Calculations on MgCd4Se2Te3 [No. 160] with AM05 yield an enthalpy of formation of -0.5 eV per atom.
Calculations on Co3Si [No. 221] (+1.5% equibiaxial strain in (111)) with HSE06 yield a net spin moment of 1.3 Bohr magnetons per atom.
Calculations on CoGeN2 [No. 194] with r2SCAN yield a lowest optical phonon frequency at Γ (imaginary shown as negative) of 78.30 1/cm.
With rMS-RPBEl, we obtain for MgCdZn2S4 [No. 121] (-0.75% strain applied along the [110] axis) a total energy per atom referenced to zero strain of 0.341 meV atom⁻¹ and a uniaxial stress (+ tensile, − compressive) of -0.592 GPa.
With LDA, we obtain for LaAl3 [Pmmn] a mean atomic volume of 21 Å³ per atom.
With r²SCAN+SOC, we obtain for PdNb2S6 [No. 12] (remark: doubtful: it includes the strain energy of another functional's geometry) an enthalpy of formation of -1.0 eV per atom.
With PBEsol+D3, we obtain for ferroelectric NaNO2 (at a pressure of 5 GPa) a lowest optical phonon frequency at Γ (imaginary shown as negative) of 170.8 1/cm.
With PBEsol, we obtain for MgCd3S2Se2 [Pm] an enthalpy of formation of -0.8 eV per atom.
With HISS, we obtain for ScAlN2 [C2/m] a lowest optical phonon frequency at Γ (imaginary shown as negative) of 212.0 1/cm.
Calculations on Zn3InGaS6 [No. 160] with r2SCAN (remark: doubtful: the gap is so narrow that the bands may be crossed or inverted) yield a theoretical E_gap of 0.1 eV. In experiments on Zn3InGaS6 (phase not stated), the band gap is 3.26 eV.
Calculations on Ta3Nb2Au [No. 123] with r2SCAN yield an enthalpy of formation of 0.0 eV per atom.
With PET-OMat-S (machine-learned potential), we obtain for Cu2ZnBr4 [No. 111] an enthalpy of formation of -0.6 eV per atom.
With AM05, we obtain for Mn4Pd4BiSb3 [P-43m] (remark: doubtful: it includes the strain energy of another functional's geometry) an enthalpy of formation of -0.1 eV per atom.
Calculations on In4AuSb5 [I-4] with PET-MAD-S 1.6 (machine-learned potential) (remark: without LO-TO splitting) yield an ω_max(Γ) of 172 1/cm.
Calculations on TaTi3C4 [No. 221] with PBEsol yield a mean atomic volume of 10 Å³ per atom.
Calculations on Nb2Al [No. 194] with SevenNet-l3i5 (machine-learned potential) yield a mean atomic volume of 17 Å³ per atom.
With N12-SX, we obtain for HfFeNiSi2 [No. 119] (-1.6% strain applied along the [001] axis) a density of electronic states g(E) within roughly 0.2 eV on either side of the Fermi level of 0.256 states/eV per atom.
Calculations on ZrCo2In [No. 71] with HISS (remark: doubtful) yield a mean atomic volume of 17 Å³ per atom.
Calculations on Cs2Rb6TeSe3 [No. 42] with PBEsol yield a static dielectric constant ε_0 of 6.
Calculations on Cd3FeCu2O6 [No. 12] with r2SCAN yield an enthalpy of formation of -1.0 eV per atom.
With SevenNet-l3i5 (machine-learned potential), we obtain for Li2Zn2AsP [Cm] (-1.2% uniaxial strain along [100]) a total energy per atom referenced to zero strain of 0.639 meV atom⁻¹ and a uniaxial stress (+ tensile, − compressive) of -1.051 GPa.
With HSE06, we obtain for NiFeSe2 [No. 115] (remark: not the ground state) a density of electronic states g(E) within roughly 0.2 eV on either side of the Fermi level of 0.217 states/eV per atom, a spin polarisation of the electronic states near the Fermi level of 86.74 % and a largest on-site spin moment of 3.644 μB.
With AFQMC, we obtain for GeTe [No. 31] a cohesive energy of the solid of 3.130 eV per atom. As measured, GeTe (R3m) has a cohesive energy of 589 kJ/mol (heats of formation).
With PBEsol, we obtain for beta-Ag2CdI4 [No. 121] (+2.4% equibiaxial strain in (100), other strain components zero) a theoretical E_g (direct) of 1.679 eV.